| Formula | Symmetry | Method | Result |
|---|---|---|---|
| GdSbI6 | C2 | r²SCAN+rVV10 | mean Bader basin volume V_Bader of Gd 18.2 Å^3; mean Bader basin volume V_Bader of Sb 22.8 Å^3; mean Bader basin volume V_Bader of I 49.3 Å^3 |
| Sc2Nb3Ge3 | Amm2 | DFT (r2SCAN) | mean Bader basin volume V_Bader of Sc 12.0 Å^3; mean Bader basin volume V_Bader of Nb 17.5 Å^3; mean Bader basin volume V_Bader of Ge 22.4 Å^3 |